Calculated properties

r²SCAN run on La3CuO5 in C2/m finished: ΔEf = -3.1 eV atom⁻¹
r²SCAN run on NaAgCuAuS2 in Pbcm finished: density ρ = 6.40 g/cc, signed distance to the hull of all other phases (positive above) = 25 meV per atom, atomisation energy per atom = 3.35 eV atom⁻¹
r²SCAN run on Mg3Rh2H12 in R3m finished: total magnetic moment per atom = 0.0 μB per atom
r²SCAN run on Ni2Th7N5 in Cmmm, (101) surface, no spin finished: γ_surf = 1.2 J/m^2